First-principles data

Within PBEsol+D3(BJ), Al incorporated on the C sublattice (site 1 of 3) in Ge2Si3C3 (Pm, No. 6) (1-in-12 replacement) is found to have a density of states within about 0.4 eV of the Fermi level of 0.115 states/eV per atom.

Cr substituting for Nb in 2H-NbSe2 (P63/mmc) (1 in 8) was studied in HSE06 hybrid DFT (remark: doubtful: the cells may be in different spin or electronic states, so their differences needn't come from the stated change), where its density of states within about 0.4 eV of the Fermi level equals 0.150 states/eV per atom, its spin polarisation near the Fermi level equals -60.98 % and its net spin moment of the cell equals 6.881 μB.

A neutral Pt-site vacancy (4-fold site) in BaPt2As2 (I4/mmm, No. 139) (30-site supercell) was studied in GGA-PBEsol, where its density of states within about 0.4 eV of the Fermi level equals 0.378 states/eV per atom.

Within LAK, a neutral Y-site vacancy in YFe2GeP (I4mm, No. 107) (25-site supercell) (remark: doubtful: the average over energy may be far from the value at the Fermi level itself, and can even change the other way) is found to have a density of states within about 0.4 eV of the Fermi level of 0.693 states/eV per atom.

Sr2AgGa (P4/mmm, No. 123) was studied in SOGGA11, where its density of states within about 0.4 eV of the Fermi level equals 0.709 states/eV per atom.

Within r2SCAN meta-GGA, a neutral O-site vacancy in K2LaRuO6 (Fm-3m, No. 225) (30-site supercell) is found to have a density of states within about 0.4 eV of the Fermi level of 0.567 states/eV per atom.

Within OFR2, Sn incorporated on the Bi sublattice in Sc2PBi (P63/mmc, No. 194) (1-in-8 replacement) is found to have a density of states within about 0.4 eV of the Fermi level of 0.507 states/eV per atom.

Within r2SCAN meta-GGA, TiNi2Ga (P4/mmm, No. 123) is found to have a density of states within about 0.4 eV of the Fermi level of 0.719 states/eV per atom.